compound & case & method & remark & result \\
\hline
monoclinic (P21/c) HfO2 with Be on 9.38% of the cation sites and compensating vacancies on 4.69% of the O sites & stress-free, one quasi-random Hf29Be3O61 cell & LDA & not checked against measurements & calculated E_gap (counting any defect levels) 3.59 eV \\
polar orthorhombic (Pca21) ZrO2 with Ge on 6.25% of the cation sites & uniform switching through the tetragonal structure, (111) film, ε_biax = -2%, one quasirandom Zr30Ge2O64 cell & HSE06 on r2SCAN+rVV10 geometries & - & calculated E_gap (at the transition state) 5.55 eV \\
Lu-substituted wurtzite GaN (8.33% cation-site substitution) & (0001)-oriented film at -2% biaxial strain, single Ga44Lu4N48 special quasirandom structure & r2SCAN+rVV10 & the same calculation in HSE06 missed its lab check & calculated E_gap (counting any defect levels) 2.51 eV \\
Y-substituted wurtzite Al0.83Sc0.17N (2.08% cation-site substitution) & stress-free, Al39Sc8YN48 SQS supercell, one configuration & HSE06 on r2SCAN+rVV10 geometries & this method missed its lab check & calculated E_gap (counting any defect levels) 5.06 eV \\
polar orthorhombic (Pca21) Hf0.5Zr0.5O2 with Gd on 12.5% of the cation sites, Ti on 6.25% of the cation sites and compensating vacancies on 3.12% of the O sites & stress-free, one quasi-random Hf13Zr13Gd4Ti2O62 cell & PBEsol & not checked against measurements; the polar phase is strongly distorted; 4f levels left out & calculated E_gap (counting any defect levels) 3.01 eV \\
Sr3Ti2O7 in the Ruddlesden-Popper structure & (001) film clamped to the lattice of SrMoO3, space group Fmm2 & HSE06 on r2SCAN+rVV10 geometries & not checked against measurements; functionals give different space groups & calculated E_gap 3.52 eV \\
Mg/Ti co-doped rocksalt GaN with 16.7% Mg and 16.7% Ti on the cation sites & stress-free, Ga32Mg8Ti8N48 SQS supercell, one configuration & r2SCAN+rVV10 & the same calculation in HSE06 missed its lab check & calculated E_gap (counting any defect levels) 1.75 eV \\
180° domain boundary on (11-20) in wurtzite CdSe & inversion domain boundary of armchair type, +3% equibiaxial strain ⊥ c & HSE06 on r2SCAN+rVV10 geometries & not checked against measurements; small changes of the gap are unreliable & calculated E_gap (of a single domain, on the supercell's k-mesh) 1.37 eV; calculated E_gap (with the walls, on the supercell's k-mesh) 1.38 eV; E_VBM − E_VBM(single domain) 0.02 eV; CBM shift with respect to the single domain 0.02 eV \\
anatase TiO2 with 1 Sr for Ti and 1 O vacancy in 16 formula units & lowest arrangement found, stress-free, space group Pm & PBEsol & not checked against measurements & calculated E_gap 2.00 eV \\
polar orthorhombic (Pca21) Hf0.5Zr0.5O2 with Sm on 6.25% of the cation sites and compensating vacancies on 1.56% of the O sites & zero stress, one Hf15Zr15Sm2O63 SQS supercell, coherent switching, oxygen moving across the cation planes, Pbcm pathway & HSE06 on r2SCAN+rVV10 geometries & 4f levels left out & calculated E_gap (at the transition state) 4.92 eV \\
(100) 180° domain wall in orthorhombic Pca21 Hf0.5Zr0.5O2 & with the tetragonal pattern reversed and the polar layers in register, cations ordered in planes that alternate along a & r2SCAN+rVV10 & not checked against measurements & calculated E_gap (of a single domain, on the supercell's k-mesh) 4.61 eV; calculated E_gap (with the walls, on the supercell's k-mesh) 4.63 eV; E_VBM − E_VBM(single domain) -0.03 eV; CBM shift with respect to the single domain -0.01 eV \\
anatase TiO2 with 2 B for Ti and 1 O vacancy in 16 formula units & lowest arrangement found, stress-free, space group P-1 & DD-PBE0 on r2SCAN+rVV10 geometries & not checked against measurements & calculated E_gap 3.86 eV \\
rutile TiO2 with 1 Si for Ti in 8 formula units & (110) film clamped to the lattice of MoO2, space group Cm & LDA & not checked against measurements; for one orientation of the dopants & calculated E_gap 2.13 eV \\
Ba-alloyed SrTiO3 perovskite with 4 Ba on the Sr sublattice per 8 formula units & one quasi-random cell, (111) film at +2% biaxial strain, space group Cc & HSE06 on r2SCAN+rVV10 geometries & not checked against measurements; for one orientation of the dopants & calculated E_gap 3.79 eV \\
HfO2 in the polar orthorhombic Pca2_1 phase & biaxial strain 0% in the (011) film plane, domain-wall-free polarization switching through the t-phase & HSE06 on r2SCAN+rVV10 geometries & - & calculated E_gap (at the transition state) 6.44 eV \\
polar orthorhombic (Pca21) ZrO2 with Mg on 3.12% of the cation sites and compensating vacancies on 1.56% of the O sites & (001) film at -3% biaxial strain, one quasi-random Zr31MgO63 cell, lowest unconstrained path found for polarization reversal in 32 formula units & HSE06 on r2SCAN+rVV10 geometries & - & calculated E_gap (at the transition state) 5.17 eV \\